DFT results

Formula & Symmetry & Case & Method & Computed band gap [eV] & experiment \\
\hline
orthorhombic I1 S1 Sc1 & Pmmn & - & HSE06 & 2.53 & - \\
scheelite-type YVO4 & I41/a & - & an optimally tuned hybrid with spin-orbit coupling & 4.82 & YVO4 (I41/amd): band gap = 3.7 eV (phosphor host, Eu activated) \\
triclinic Hg3Cd8RuSe12 (mercury cadmium ruthenium selenide) & P1 & - & HSE06 & 0.90 & - \\
orthorhombic PuCu6Ga6 intermetallic & Immm & - & r2SCAN & 0.00 & - \\
monoclinic Ag4 Al1 Ir3 O32 S8 & C2/m & - & HSE06 & 3.67 & - \\
orthorhombic Cu3GaO6 (copper gallium oxide) & Cmmm & - & r2SCAN & 0.55 & - \\
trigonal Mg3BiSb (magnesium bismuth antimonide) & P3m1 & - & HSE06 & 0.42 & - \\
FeAl3 & P42/mnm & - & HSE06 & 0.64 & - \\
tetragonal Sr3Ta2O8 (strontium tantalum oxide) & I4_1/a & - & HSE06 & 5.76 & - \\
ScAsO3 & R3c & - & HSE06 & 2.20 & - \\
monoclinic Na1 O2 Sb1 & C2/c & - & r2SCAN & 1.79 & - \\
monoclinic Bi3 Ge1 Pt2 & Pm & - & r2SCAN & 0.00 & - \\
orthorhombic Ga1 N1 O2 Zn2 & Cmc2_1 & - & r2SCAN+rVV10 & 1.40 & - \\
rhombohedral PdAg6 intermetallic & R-3m & - & PBEsol & 0.00 & - \\
monoclinic Ag1 Al1 S1 Se1 & Cc & start: r²SCAN & GW (G₀W₀@r2SCAN) & 2.99 & - \\
monoclinic Bi24 Pt1 Sb7 Se48 & Cm & - & r2SCAN+rVV10 & 0.55 & - \\
Ag2HfTeO6 & R3 & - & DD-RSH-CAM with spin-orbit coupling & 3.69 & - \\
La3Zn4Si4 & Immm & - & r2SCAN+rVV10 & 0.00 & - \\
cubic KTaO3 (potassium tantalum oxide) & Pm-3m & - & HSE06 & 3.58 & band gap = 3.5 eV (n-type) \\
tetragonal AgAlSnSe4 (silver aluminum tin selenide) & I-4 & - & HSE06+D3 & 2.16 & AgAlSnSe4 (tetragonal): band gap = 1.85 eV \\
triclinic Ga2 K1 P1 S6 & P1 & - & HSE06 & 4.03 & - \\
triclinic Hf7RuO16 (hafnium ruthenium oxide) & P1 & - & HSE06 & 2.31 & - \\
rhombohedral NiTi4V7O28 (nickel titanium vanadium oxide) & R3 & - & HSEsol & 2.31 & - \\
trigonal K2 O3 S1 & P-3m1 & - & HSE06 & 6.38 & - \\